DFT results

r2SCAN run on BaCeN2 (P63/mmc) finished: mean Bader basin volume (Ba) = 24.2 Å³, mean Bader basin volume (Ce) = 17.2 Å³, mean Bader basin volume (N) = 16.2 Å³
r2SCAN run on La2Pt4Ga3Si (P-4m2) finished: mean Bader basin volume (La) = 20.9 Å³, mean Bader basin volume (Pt) = 23.9 Å³, mean Bader basin volume (Ga) = 13.7 Å³, mean Bader basin volume (Si) = 13.8 Å³